Computed values

Within DD-RSH-CAM, gold on the gallium site (Au$_\text{Ga}$) in Ga$_7$AlAs$_8$ (F-43m, no. 216) (an ordered alloy, on the 4a site with 4 As neighbours at a mean 2.46 Å) (remark: this charge state isn't settled) is found to have a nearest-neighbor Au-As distance (charge state +1) of 2.47 angstrom, a Δr(Au) from the lattice site, q = +1 of 0.05 angstrom, a nearest-neighbor Au-As distance (charge state 0) of 2.47 angstrom, a Δr(Au) from the lattice site, q = 0 of 0.06 angstrom, a nearest-neighbor Au-As distance (charge state -1) of 2.48 angstrom and a Δr(Au) from the lattice site, q = -1 of 0.06 angstrom.